scheelite ZrGeO₄, +1.6% biaxial strain parallel to (100) by DD-RSH-CAM -> theoretical lowest direct bandgap 7.343 eV
W₃Ge₄Si₂ in C222, #21 by DFT (r2SCAN) -> V/N 14.5 Å³/atom
ordered PbGe₀.₅Sn₀.₅ in P3m1, #156, (0001) in-plane biaxial strain of -2.4%, no out-of-plane cell relaxation by DFT-PBEsol -> DOS near E_F (about ±0.2 eV) 0.176 states/eV per atom, strain energy per atom 11.69 meV/atom, direction-averaged in-plane stress σ_ip (positive for tension) -2.380 GPa
AlBAs₂ in P-4m2, #115, -0.5% biaxial strain parallel to (001) by PET-OMAD-S+D3(BJ) (machine-learned potential) -> strain energy per atom 0.412 meV/atom, direction-averaged in-plane stress σ_ip (positive for tension) -0.753 GPa
AlCu₃ in Pmmm, #47 by DFT-PBEsol (remark: without LO-TO splitting) -> ω_max(Γ) 303 1/cm
LaFe₂C₂ in I4/mmm, #139 by hybrid DFT (HSE06) -> E_form 0.32 eV/atom
Rb₂LiIrCl₆ in I4/m, #87 by DFT-PBEsol -> lowest zone-center optical phonon frequency (negative if imaginary) 18.07 1/cm
Ni₂Ge in P6₃/mmc, #194, +0.5% biaxial strain parallel to (11-20) by DFT (r2SCAN) -> DOS near E_F (about ±0.2 eV) 0.589 states/eV per atom, strain energy per atom 0.477 meV/atom, direction-averaged in-plane stress σ_ip (positive for tension) 1.153 GPa